[r2SCAN with HSE06 band edges] BiRhSe (P213, #198), missing Bi atom (V_Bi), Δμ at the growth limit of lowest defect ΔHf: formation energy at the VBM for charge state +3 = 2.56 eV, formation energy at the VBM for charge state +2 = 2.10 eV, formation energy at the VBM for charge state +1 = 2.15 eV, formation energy at the VBM for charge state 0 = 2.61 eV